m-HfO<sub>2</sub>, tungsten–vacancy defect pair (W<sub>Hf</sub>–V<sub>Hf</sub>), charge -3, spin 1/2, about C1 symmetry | DD-PBE0 on HSE06 geometries | net spin on all the Hf atoms: 0.04 electrons | net spin on all the O atoms: 0.23 electrons | net spin on all the W atoms: 0.72 electrons